{"formula": "Y2CF2", "sg": "P-3m1", "xc": "DFT-r2SCAN", "bulk modulus B_0 [GPa]": 125}
{"formula": "ordered Ba0.5Sr0.5Tl2Te2", "sg": "P2/m", "xc": "rVV10", "bulk modulus B_0 [GPa]": 25}
{"formula": "AlCuAgLu", "sg": "F-43m", "xc": "PET-OMat-S (machine-learned potential)", "bulk modulus B_0 [GPa]": 93}
{"formula": "Cu2CoMgB", "sg": "P4/mmm", "xc": "DFT-r2SCAN", "bulk modulus B_0 [GPa]": 144}
{"formula": "CoGe2", "sg": "I4/mcm", "xc": "DFT-r2SCAN", "bulk modulus B_0 [GPa]": 151}
{"formula": "Zn6MgTe7", "sg": "R3m", "xc": "PET-OMat-S (machine-learned potential)", "bulk modulus B_0 [GPa]": 39}
{"formula": "VAuS2", "sg": "R-3m", "xc": "PET-MAD-S 1.6 (machine-learned potential)", "bulk modulus B_0 [GPa]": 96}
{"formula": "Pb2Zr", "sg": "Fddd", "xc": "SevenNet-l3i5 (machine-learned potential)", "bulk modulus B_0 [GPa]": 66}
{"formula": "Ti3Si", "sg": "Pm-3n", "case": "on the lattice of V3Si", "xc": "DFT-PBEsol", "bulk modulus B_0 [GPa]": 262}
{"formula": "CoRhAg14", "sg": "Cmmm", "xc": "PET-OMat-S (machine-learned potential)", "bulk modulus B_0 [GPa]": 97}
{"formula": "Al3CuPt3", "sg": "R3m", "xc": "EAM (force field)", "remark": "doubtful: it relaxed to a cell whose proportions differ from the given one's by over 8%", "bulk modulus B_0 [GPa]": 146}
{"formula": "RuH3", "sg": "Pm-3m", "case": "same cell size and shape as FeH3", "xc": "DFT-PBEsol", "bulk modulus B_0 [GPa]": 583}
{"formula": "BeHg2Zn2S5", "sg": "C2221", "xc": "PET-OMAD-S (machine-learned potential)", "bulk modulus B_0 [GPa]": 71}
{"formula": "NbHf2C2N", "sg": "Imm2", "xc": "PET-MAD-S 1.6 (machine-learned potential)", "bulk modulus B_0 [GPa]": 226}
{"formula": "Mg6ScY", "sg": "P4/mmm", "xc": "PET-MAD-S 1.6 (machine-learned potential)", "bulk modulus B_0 [GPa]": 41}
{"formula": "ordered Ca2PBr0.5I0.5", "sg": "R-3m", "xc": "DFT-PBEsol", "bulk modulus B_0 [GPa]": 37}